Simulation summary

According to DFT (PBE), Pt₃NiSi₄ (space group Pm) (+3% biaxial strain in the (100) plane, other dimensions held) has a density of states within about 0.2 eV of the Fermi energy of 0.323 states/eV per atom and a mean in-plane stress σ∥ (positive = tensile) of 9.766 GPa.
According to DFT-LDA, ordered Mn₂Ga₀.₅Al₀.₅B₂ (space group C2/m) (+1.5% biaxial strain in the (010) plane, other dimensions held) has a density of states within about 0.2 eV of the Fermi energy of 0.699 states/eV per atom, a spin polarisation near the Fermi level of 18.94 % and a maximum local spin moment of 0.376 μ_B.
According to DFT-LDA, NbTaTiC₃ (space group P3m1) has a density of states within about 0.2 eV of the Fermi energy of 0.319 states/eV per atom.
According to DFT-LDA, Ti3Bi (space group P63/mmc) has a density of states within about 0.2 eV of the Fermi energy of 1.515 states/eV per atom.
At the DFT-LDA level, ordered Sn₀.₅Ge₀.₂₅Si₀.₂₅ (space group Pmm2) (remark: doubtful) shows a density of states within about 0.2 eV of the Fermi energy of 0.072 states/eV per atom.
At the r2SCAN meta-GGA level, Mo₂BaAs₂ (space group I4/mmm) shows a density of states within about 0.2 eV of the Fermi energy of 0.534 states/eV per atom.
At the DFT (PBEsol) level, orthorhombic nickel germanide (+0.8% uniaxial strain along [100]) shows a density of states within about 0.2 eV of the Fermi energy of 0.300 states/eV per atom, a strain energy Es of 0.378 meV/atom and a uniaxial tensile stress (negative in compression) of 1.229 GPa.
According to AM05+SOC, RbBi2 (space group Fd-3m) (remark: doubtful: the k-mesh, or the interpolation on it, may be too coarse) has a density of states within about 0.2 eV of the Fermi energy of 0.510 states/eV per atom.
At the RPBE level, Ru2CoNi (space group P2/m) shows a density of states within about 0.2 eV of the Fermi energy of 1.238 states/eV per atom, a Fermi-surface average of vF of 3.629 10⁵ m/s, a spin polarisation near the Fermi level of -10.80 % and a maximum local spin moment of 1.234 μ_B.
According to LAK, Ru₃PrB₂ (space group P6/mmm) has a density of states within about 0.2 eV of the Fermi energy of 0.948 states/eV per atom, a spin polarisation near the Fermi level of 42.77 % and a maximum local spin moment of 1.891 μ_B.
At the DFT (PBEsol) level, Bi₂PtIn₂ (space group C2/c) (+2.4% biaxial strain in the (001) plane) (remark: doubtful) shows a density of states within about 0.2 eV of the Fermi energy of 0.536 states/eV per atom.
At the DFT (PBE) level, InAg (space group Pm3̄m) shows a density of states within about 0.2 eV of the Fermi energy of 0.395 states/eV per atom, a Fermi-surface average of vF of 12.10 10⁵ m/s and a ΔE relative to P4mm of 22.05 meV/atom.
At the RPBE level, a nanosheet of Mo₂TiS₆ shows a density of states within about 0.2 eV of the Fermi energy of 0.227 states/eV per atom.
At the DFT (PBEsol) level, C15 V₂Zr (-3.6% biaxial strain in the (001) plane) shows a density of states within about 0.2 eV of the Fermi energy of 1.700 states/eV per atom, a strain energy Es of 12.36 meV/atom and a mean in-plane stress σ∥ (positive = tensile) of -4.512 GPa.
According to DFT (PBEsol), SiGa (space group F4̄3m) has a density of states within about 0.2 eV of the Fermi energy of 0.572 states/eV per atom, a Fermi-surface average of vF of 7.787 10⁵ m/s and a ΔE relative to I4̄m2 of 114.6 meV/atom.
At the DFT-LDA level, SiIn (space group F4̄3m) shows a density of states within about 0.2 eV of the Fermi energy of 0.648 states/eV per atom, a Fermi-surface average of vF of 7.195 10⁵ m/s and a ΔE relative to I4̄m2 of 122.8 meV/atom.
According to LDA (VWN), C11b AlCr₂ (+1% uniaxial strain along [110]) has a density of states within about 0.2 eV of the Fermi energy of 0.887 states/eV per atom and a Fermi-surface average of vF of 2.609 10⁵ m/s.
According to DFT (PBE), Al₅CuMo₂ (space group P4/mmm) has a density of states within about 0.2 eV of the Fermi energy of 0.132 states/eV per atom.
According to DFT (PBEsol), Th2Tl (space group I4/mcm) has a density of states within about 0.2 eV of the Fermi energy of 1.033 states/eV per atom.
At the DFT (PBE) level, W₅Ti₂ (space group Fmmm) shows a density of states within about 0.2 eV of the Fermi energy of 0.840 states/eV per atom.
At the DFT (PBE) level, Cr3AlB4 (space group Pmmm) (+3% uniaxial strain along [010]) shows a density of states within about 0.2 eV of the Fermi energy of 0.488 states/eV per atom.
According to DFT (PBEsol), LuPdIn (space group P-62m) (+1% biaxial strain in the (0001) plane) has a density of states within about 0.2 eV of the Fermi energy of 0.634 states/eV per atom and a mean in-plane stress σ∥ (positive = tensile) of 1.372 GPa.
According to DFT (PBE), W₇Na (space group P4̄m2) has a density of states within about 0.2 eV of the Fermi energy of 0.639 states/eV per atom.
According to PW91, Ti₂LaCsS₆ (space group P6̄m2) (at 3 GPa) has a density of states within about 0.2 eV of the Fermi energy of 0.279 states/eV per atom.
According to LAK, Zn₃SnSe₄ (space group P4/mmm) (on the lattice of SnZn3S4) (remark: doubtful) has a density of states within about 0.2 eV of the Fermi energy of 0.183 states/eV per atom.
At the SCAN level, LiPbAlAs2 (space group Pmmm) shows a density of states within about 0.2 eV of the Fermi energy of 0.445 states/eV per atom.
According to r2SCAN meta-GGA, NiPd₃Ge₄ (space group Pm) (at 2.5 GPa) has a density of states within about 0.2 eV of the Fermi energy of 0.254 states/eV per atom.
At the r2SCAN meta-GGA level, cubic WLiO₃ (space group Pm3̄m) shows a density of states within about 0.2 eV of the Fermi energy of 0.197 states/eV per atom.
According to DFT (PBE), Pt₂IrPd₃Ge₃ (space group Pm) has a density of states within about 0.2 eV of the Fermi energy of 0.313 states/eV per atom.
At the DFT (PBEsol) level, Ba2NbTiO6 (space group P4/mmm) (+3.6% shear strain between [100] and [001]) shows a density of states within about 0.2 eV of the Fermi energy of 0.199 states/eV per atom, a strain energy Es of 5.570 meV/atom and a τ_shear of 3.780 GPa.
At the optB88-vdW level, Ta3NbC4 (space group I4/mmm) (-2.25% uniaxial strain along [100]) shows a density of states within about 0.2 eV of the Fermi energy of 0.313 states/eV per atom.
At the WC level, NbZrCN (space group P4/mmm) (-1% uniaxial strain along [001]) shows a density of states within about 0.2 eV of the Fermi energy of 0.358 states/eV per atom, a Fermi-surface average of vF of 7.871 10⁵ m/s, a strain energy Es of 2.583 meV/atom and a uniaxial tensile stress (negative in compression) of -6.949 GPa.